PmBr3 (promethium(III) bromide) (space group P6_3/mmc); r2SCAN+rVV10; formation energy from the elements -2.04 eV atom⁻¹